First-principles data

At the DFT-r2SCAN level, interstitial H atom in the vicinity of the a-Al2O3/a-SiO2 interface (4.3 Å into the amorphous SiO2 from interface 2, bonded to 1 O at charge +1, bonded to 1 Si at charge -1) (remark: one site in one model; a metastable level in HSE06; its rebonding leaves an atom further out short of a bond; the H stays a proton, with its electrons on the stack's own atoms; the same calculation in HSE06 missed its lab check) shows a (0/-1) charge transition level above the VBM of amorphous Al2O3 of 2.61 eV.